Simulation summary

Formula; System; Functional; Remark; Result
amorphous mixed oxide of indium, gallium and zinc in the atomic proportions 1:3:2; Ga atom (bonded to 4 O at 1.79 to 1.93 Å), defect-free quenched configuration #2; LAK on r2SCAN geometries; "such values missed their lab check; a learned potential made the glass"; ⁷¹Ga quadrupolar coupling constant C_Q -22.2 MHz
amorphous InGaZnO4; "Ga atom (bonded to 4 O; 3.84 Å from the defect) at interstitial H (charge -1; as H on metal; nearest metals Zn at 1.7 Å, In at 1.9 Å, Zn at 2.7 Å, In at 2.9 Å and Ga at 3.3 Å)"; LAK on r2SCAN geometries; "such values missed their lab check; a learned potential made the glass; usually not the lowest form at this charge; includes a lasting rearrangement of the glass"; ⁷¹Ga quadrupolar coupling constant C_Q 12.5 MHz
amorphous Ga2O3 (a-Ga2O3); "Ga atom (bonded to 4 O; 3.33 Å from the defect) at interstitial H (charge -1; as H on metal; nearest metals Ga at 1.5 Å, Ga at 1.9 Å, Ga at 2.9 Å, Ga at 3.2 Å and Ga at 3.3 Å)"; LAK on r2SCAN geometries; "such values missed their lab check; a learned potential made the glass; usually not the lowest form at this charge"; ⁷¹Ga quadrupolar coupling constant C_Q 25.9 MHz
a-In-Ga-O (cation ratio In:Ga = 1:5); "Ga atom (bonded to 4 O; 3.10 Å from the defect) at an O vacancy holding one H (charge -1; as H on metal; the missing O was bonded to 3 Ga; nearest metals Ga at 1.6 Å, In at 1.8 Å, Ga at 2.1 Å, Ga at 3.1 Å and Ga at 3.4 Å)"; r2SCAN; "such values missed their lab check; a learned potential made the glass; metals trap two of the electrons, and in HSE06 such forms are almost never as stable as charge +1; the sign means little, as η is near 1"; "⁷¹Ga quadrupolar coupling constant C_Q 22.8 MHz; EFG tensor asymmetry 0.96"
amorphous mixed oxide of indium, gallium and zinc in the atomic proportions 1:4:1; "Ga atom (bonded to 4 O; 3.14 Å from the defect) at interstitial H (charge -1; as H on metal; nearest metals Ga at 1.6 Å, Ga at 1.7 Å, Ga at 2.9 Å, Ga at 3.1 Å and Ga at 3.2 Å)"; LAK on r2SCAN geometries; "such values missed their lab check; a learned potential made the glass; usually not the lowest form at this charge; the sign means little, as η is near 1"; ⁷¹Ga quadrupolar coupling constant C_Q -14.4 MHz
a-In-Ga-O (cation ratio In:Ga = 1:1); "Ga atom (bonded to 4 O; 3.03 Å from the defect) at interstitial H (charge +1; as a hydroxyl; nearest metals In at 2.6 Å, In at 2.7 Å, In at 2.7 Å, In at 3.0 Å and Ga at 3.0 Å)"; LAK on r2SCAN geometries; "such values missed their lab check; a learned potential made the glass; includes a lasting rearrangement of the glass"; ⁷¹Ga quadrupolar coupling constant C_Q 25.9 MHz
amorphous mixed oxide of indium, gallium and zinc in the atomic proportions 1:1:2; "Ga atom (bonded to 4 O; 3.00 Å from the defect) at an O vacancy (charge +2; the missing O was bonded to 1 In and 2 Ga; nearest metals In at 2.2 Å, Ga at 3.0 Å, Ga at 3.0 Å, Zn at 3.1 Å and Ga at 3.4 Å)"; r2SCAN; "such values missed their lab check; a learned potential made the glass"; "⁷¹Ga quadrupolar coupling constant C_Q 25.2 MHz; EFG tensor asymmetry 0.50"
a-Ga-Zn-O (cation ratio Ga:Zn = 5:1); "Ga atom (bonded to 5 O; 3.11 Å from the defect) at an O vacancy holding one H (charge +1; as H on metal; the missing O was bonded to 3 Ga; nearest metals Ga at 2.0 Å, Ga at 2.4 Å, Ga at 2.5 Å, Ga at 3.1 Å and Zn at 3.5 Å)"; LAK on r2SCAN geometries; "such values missed their lab check; a learned potential made the glass"; ⁷¹Ga quadrupolar coupling constant C_Q -20.5 MHz
amorphous In-Ga-Zn oxide (In:Ga:Zn = 4:2:3); Ga atom (bonded to 5 O at 1.89 to 2.14 Å), defect-free, quenched sample 1; LAK on r2SCAN geometries; "such values missed their lab check; a learned potential made the glass"; ⁷¹Ga quadrupolar coupling constant C_Q 4.6 MHz
a-Ga-Zn-O (cation ratio Ga:Zn = 1:1); Ga atom (bonded to 5 O at 1.82 to 2.32 Å), defect-free quenched configuration #1; r2SCAN with semicore states; "such values missed their lab check; a learned potential made the glass"; ⁷¹Ga quadrupolar coupling constant C_Q -28.0 MHz
amorphous mixed oxide of indium, gallium and zinc in the atomic proportions 2:3:1; "Ga atom (bonded to 4 O; 3.69 Å from the defect) at an O vacancy holding one H (charge +1; as H on metal; the missing O was bonded to 1 In and 2 Ga; nearest metals Ga at 1.8 Å, In at 2.2 Å, Ga at 2.9 Å, Ga at 3.4 Å and Ga at 3.6 Å)"; HSE06 on r2SCAN geometries; "such values missed their lab check; a learned potential made the glass; includes a lasting rearrangement of the glass"; ⁷¹Ga quadrupolar coupling constant C_Q -26.9 MHz